Computed values

| Crystal | Symmetry | Case | Functional | Net magnetic moment [μB per atom] |
|---|---|---|---|---|
| Pt<sub>4</sub>NiCu<sub>5</sub> | #123 | ε<sub>biax</sub> = -1% in the (001) plane | LAK | 0.11 |
| Ta<sub>7</sub>Co | #229 | using the V<sub>7</sub>Co cell parameters | r2SCAN meta-GGA | 0.03 |